{"formula": "rhombohedral HfTeCl₂", "sg": "R3m", "xc": "DD-r²SCANH", "calculated energy band gap [eV]": 2.2}
{"formula": "orthorhombic AuPd₃", "sg": "Pmm2", "xc": "HSE", "calculated energy band gap [eV]": 0.0}
{"formula": "monoclinic Zr₄CN₃", "sg": "Pm", "case": "on the lattice of Nb4CN3", "xc": "HSE", "calculated energy band gap [eV]": 0.0}
{"formula": "monoclinic LiCuIn₂TeSe₃", "sg": "Cm", "xc": "HSE", "calculated energy band gap [eV]": 1.2}